{"formula": "the gas-phase ion-pair formation e⁻ + InMe3(CO) → InMe2(CO)⁺ + CH3⁻ + e⁻", "xc": "r2SCAN-D4//ωB97X-D3(BJ)", "remark": "not checked against measurements", "thermochemical threshold at 0 K [eV]": 8.24}
{"formula": "Cl⁻ formation from gaseous MoFCl3 by electron-induced ion-pair dissociation, leaving MoFCl2⁺", "xc": "CCSD(T)//ωB97X-D3(BJ)", "remark": "not checked against measurements", "thermochemical threshold at 0 K [eV]": 8.89}
{"formula": "the gas-phase dissociative ionization e⁻ + Si(OH)3(OEt) → Si(OH)3 + OEt⁺ (rearranged) + 2 e⁻", "xc": "PBE0-D3(BJ)//ωB97X-D3(BJ)", "remark": "not checked against measurements", "thermochemical threshold at 0 K [eV]": 11.38}
{"formula": "SnI⁺ formation from gas-phase SnHI (e⁻ + SnHI → SnI⁺ + H + 2e⁻)", "xc": "PBE0-D3(BJ)//ωB97X-D3(BJ)", "remark": "not checked against measurements", "thermochemical threshold at 0 K [eV]": 9.40}
{"formula": "gas-phase dissociative electron attachment e⁻ + SiHMe(OEt) → SiMe(OEt) + H⁻", "xc": "CCSD(T)//ωB97X-D3(BJ)", "remark": "not checked against measurements", "thermochemical threshold at 0 K [eV]": 1.52}
{"formula": "gas-phase dissociative electron attachment e⁻ + SiCl3(dmae) → SiCl2(dmae) + Cl⁻", "case": "dmae: 2-dimethylaminoethoxo", "xc": "ωB97M-V//ωB97X-D3(BJ)", "remark": "not checked against measurements", "thermochemical threshold at 0 K [eV]": 1.02}
{"formula": "the gas-phase dissociative electron attachment e⁻ + SiCpH3 → SiH3⁻ + Cp", "xc": "r2SCAN-D4//ωB97X-D3(BJ)", "remark": "not checked against measurements", "thermochemical threshold at 0 K [eV]": 1.44}
{"formula": "gas-phase dissociative ionization e⁻ + FeCpH(CO)2 → FeH(CO)2⁺ + Cp + 2 e⁻", "xc": "ωB97M-V//ωB97X-D3(BJ)", "remark": "not checked against measurements; a ground state's spin is unsure; a structure keeps a stray imaginary mode", "thermochemical threshold at 0 K [eV]": 11.27}
{"formula": "the gas-phase dissociative ionization e⁻ + Cu(PH3) → Cu + PH3⁺ + 2 e⁻", "xc": "ωB97M-V//ωB97X-D3(BJ)", "remark": "not checked against measurements", "thermochemical threshold at 0 K [eV]": 10.26}
{"formula": "O atom loss on electron ionization of gaseous RhOI2 leaving a rearranged RhI2⁺ cation and 2 free electrons", "xc": "ωB97M-V//ωB97X-D3(BJ)", "remark": "not checked against measurements; unsure, as CCSD(T) disagrees", "thermochemical threshold at 0 K [eV]": 11.90}
{"formula": "the gas-phase dissociative electron attachment e⁻ + SbF2 → SbF + F⁻", "xc": "r2SCAN-D4//ωB97X-D3(BJ)", "remark": "not checked against measurements", "thermochemical threshold at 0 K [eV]": 1.25}
{"formula": "ion-pair process e⁻ + MoH(CO)2 → [MoH(CO)]⁻ + [CO]⁺ + e⁻ (gas phase)", "xc": "CCSD(T)//ωB97X-D3(BJ)", "remark": "not checked against measurements; some of this molecule's thresholds have a large triples correction; a ground state's spin is unsure", "thermochemical threshold at 0 K [eV]": 14.63}